formula  symmetry  functional  energy relative to the P63/m structure [meV/atom]
Ge3N4  I-43d  DFT (r2SCAN)  56.97